DFT results

We ran r2SCAN+rVV10 on a free-standing fluorite (Fm-3m) CeO₂(100) slab with 4 cation layers (bare) (remark: not checked against measurements) and found that its ⟨M–O⟩ bond length of 2-coordinated surface O atoms is 2.17 Å, its mean Bader charge qB of μ_2-O at the surface is -1.12 e, its ⟨M–O⟩ bond length of 4-coordinated surface O atoms is 2.37 Å and its mean Bader charge qB of μ_4-O at the surface is -1.22 e.
When a Pca2_1 Hf₀.₅Zr₀.₅O₂ (101) slab in vacuum (8 cation layers) (polar axis c, Hf and Zr in alternate planes, with 2 H2O taken up on each face per 37 Å² cell) is calculated with r2SCAN+rVV10 (remark: not checked against measurements; it may have no barrier to the lower form; only metastable), the mean M–(μ_2-O) bond distance on the face with negative bound charge is 1.95 Å and the average Bader charge of O bonded to 2 cations at the negative polar face is -1.23 e.